Calculated properties

When AsS$_3$ [R32] is calculated with r2SCAN+rVV10, the volume is 31.1 A^3/atom. When Cr$_2$WO$_6$ [Pbcn] is calculated with r2SCAN+U, the largest atomic magnetic moment is 2.43 μB, the spontaneous magnetization is 0.00 T and the energy change from FM to the most stable non-FM ordering is -3 meV per magnetic atom. In the lab, Cr2WO6 (P42/mnm) shows an ordered moment of 2.14 μB (for Cr, 4.2 K).